Compound  Theory  Remark  Result
Co(0001) on BaO-ended BaSnO3(001) (cubic perovskite structure)  r²SCAN+rVV10  the interface didn't stay intact; this method failed a lab check: a work of adhesion's change between two substrates  work of interfacial separation per unit area 0.74 J/m²; metal–substrate work of adhesion W<sub>a</sub> (not exceeding 2σ_metal) 0.74 J/m²; wetting angle 135 °
Mg (0001) on CoSi (110) (FeSi structure)  r²SCAN+rVV10  -  work of interfacial separation per unit area 2.02 J/m²; metal–substrate work of adhesion W<sub>a</sub> (not exceeding 2σ_metal) 1.33 J/m²; wetting angle 0 °; metal–substrate distance 1.69 Å